BaCu2S2 [Pnma], (001)-oriented surface, film 10.2 angstroms in thickness; GGA-PBEsol; VBM depth below vacuum: 2.7 eV
MnGeCl4 [C2/m], sheet, 1 layer; MS0; VBM depth below vacuum: 6.9 eV